{"compound": "Cu", "space_group": "Fm3̄m", "system": "(100) cleavage, bulk interplanar distance at the cut d = 1.79 Å", "method": "r2SCAN", "traction (at a rigid opening of 1.4 Å) [GPa]": 12.9, "traction (at a rigid opening of 1.9 Å) [GPa]": 7.06, "traction (at a rigid opening of 2.6 Å) [GPa]": 2.86, "traction (at a rigid opening of 3.6 Å) [GPa]": 0.67}
{"compound": "Si", "space_group": "Fd3̄m", "system": "cleavage along a (111) plane doped with Mg at Si sites, magnesium sheet concentration 1.95/nm², equivalent to 1 in every 4 primitive planar cells, neutral supercell, split at an interlayer distance of 2.36 Å", "method": "r2SCAN", "traction (at a rigid opening of 2.2 Å) [GPa]": 2.32}
{"compound": "Ru", "space_group": "P63/mmc", "system": "cleavage through a sheet of Ti on Ru sites in the (0001) plane, 3.95 Ti per nm² or 1 per 4 primitive cells of the plane, neutral cell, cut between atomic planes 2.13 Å apart", "method": "r2SCAN", "traction (at a rigid opening of 2.2 Å) [GPa]": 8.01}
{"compound": "Al", "space_group": "Fm-3m", "system": "cleavage through a sheet of Co on Al sites in the (111) plane, 3.63 Co per nm² or 1 per 4 primitive cells of the plane, neutral cell, cut between atomic planes 2.30 Å apart", "method": "r2SCAN", "traction (at a rigid opening of 2.2 Å) [GPa]": 2.55}
{"compound": "TiN", "space_group": "Fm3̄m", "system": "(210) cleavage, cleaved between atomic layers 0.95 Å apart, each surface terminated by both Ti and N", "method": "r2SCAN", "remark": "r2SCAN probably overstates the clean faces' magnetism", "traction (at a rigid opening of 1.05 Å) [GPa]": 27.3, "traction (at a rigid opening of 1.4 Å) [GPa]": 17.7, "traction (at a rigid opening of 1.9 Å) [GPa]": 8.85, "traction (at a rigid opening of 2.6 Å) [GPa]": 3.65, "traction (at a rigid opening of 3.6 Å) [GPa]": 1.15}
{"compound": "Ga₂O₃", "space_group": "C2/m", "system": "(1̄11) cleavage, isostructural with β-Ga2O3, a > c > b, 104° between a and c, split at a 0.30 Å gap between atomic planes, exposing oxygen on each side", "method": "r2SCAN", "traction (at a rigid opening of 0.15 Å) [GPa]": 22.5, "traction (at a rigid opening of 0.3 Å) [GPa]": 31.8, "traction (at a rigid opening of 0.45 Å) [GPa]": 33.9, "traction (at a rigid opening of 0.6 Å) [GPa]": 32.0, "traction (at a rigid opening of 0.8 Å) [GPa]": 27.4, "traction (at a rigid opening of 1.05 Å) [GPa]": 21.2}
{"compound": "PbS", "space_group": "Fm-3m", "system": "cleavage on the (110) plane, cut between atomic planes 2.11 Å apart, with Pb and S outermost on both sides", "method": "r2SCAN", "traction (at a rigid opening of 0.15 Å) [GPa]": 3.63, "traction (at a rigid opening of 0.3 Å) [GPa]": 5.87, "traction (at a rigid opening of 0.45 Å) [GPa]": 7.04, "traction (at a rigid opening of 0.6 Å) [GPa]": 7.46, "traction (at a rigid opening of 0.64 Å) [GPa]": 7.48, "traction (at a rigid opening of 0.8 Å) [GPa]": 7.26}
{"compound": "C", "space_group": "Fd3̄m", "system": "(100) cleavage, bulk interplanar distance at the cut d = 0.89 Å", "method": "r2SCAN", "traction (at a rigid opening of 0.15 Å) [GPa]": 108.6, "traction (at a rigid opening of 0.3 Å) [GPa]": 177.8, "traction (at a rigid opening of 0.45 Å) [GPa]": 213.3, "traction (at a rigid opening of 0.56 Å) [GPa]": 222.6, "traction (at a rigid opening of 0.6 Å) [GPa]": 222.7, "traction (at a rigid opening of 0.8 Å) [GPa]": 137.2}
{"compound": "Co", "space_group": "P63/mmc", "system": "cleavage through a sheet of Be on Co sites in the (0001) plane, 4.78 Be per nm² or 1 per 4 primitive cells of the plane, neutral cell, cut between atomic planes 1.98 Å apart", "method": "PBEsol", "traction (at a rigid opening of 2.2 Å) [GPa]": 6.19}
{"compound": "AlN", "space_group": "P63mc", "system": "cleavage through a sheet of Sc on Al sites in the (10-10) plane, wurtzite structure, 1.62 Sc per nm² or 1 per 4 primitive cells of the plane, neutral cell, cut between atomic planes 1.79 Å apart, with Al and N outermost on both sides", "method": "r2SCAN", "traction (at a rigid opening of 0.25 Å) [GPa]": 36.4, "traction (at a rigid opening of 0.45 Å) [GPa]": 42.5, "traction (at a rigid opening of 0.65 Å) [GPa]": 40.3, "traction (at a rigid opening of 0.9 Å) [GPa]": 33.4, "traction (at a rigid opening of 1.4 Å) [GPa]": 18.9, "traction (at a rigid opening of 2.2 Å) [GPa]": 6.18}
{"compound": "HfSi₂", "space_group": "Cmcm", "system": "(001) cleavage, C49 structure, axes c < a < b, cut between atomic planes 1.82 Å apart, with Hf and Si outermost on both sides", "method": "r2SCAN", "traction (at a rigid opening of 0.15 Å) [GPa]": 15.9, "traction (at a rigid opening of 0.3 Å) [GPa]": 25.9, "traction (at a rigid opening of 0.45 Å) [GPa]": 30.8, "traction (at a rigid opening of 0.52 Å) [GPa]": 31.4, "traction (at a rigid opening of 0.6 Å) [GPa]": 30.7, "traction (at a rigid opening of 0.8 Å) [GPa]": 24.9}
{"compound": "MgO", "space_group": "Fm-3m", "system": "cleavage on the (110) plane, cut between atomic planes 1.48 Å apart, with Mg and O outermost on both sides", "method": "r2SCAN", "traction (at a rigid opening of 0.15 Å) [GPa]": 19.9, "traction (at a rigid opening of 0.3 Å) [GPa]": 30.8, "traction (at a rigid opening of 0.45 Å) [GPa]": 35.5, "traction (at a rigid opening of 0.56 Å) [GPa]": 36.3, "traction (at a rigid opening of 0.6 Å) [GPa]": 36.2, "traction (at a rigid opening of 0.8 Å) [GPa]": 33.6}
{"compound": "MgF₂", "space_group": "P4₂/mnm", "system": "(001) cleavage, rutile-type, interlayer spacing 1.52 Å at the cleavage plane, Mg and F in the top layer of each surface", "method": "r2SCAN", "traction (at a rigid opening of 0.15 Å) [GPa]": 13.1, "traction (at a rigid opening of 0.3 Å) [GPa]": 19.4, "traction (at a rigid opening of 0.45 Å) [GPa]": 21.4, "traction (at a rigid opening of 0.49 Å) [GPa]": 21.5, "traction (at a rigid opening of 0.6 Å) [GPa]": 21.1, "traction (at a rigid opening of 0.8 Å) [GPa]": 18.7}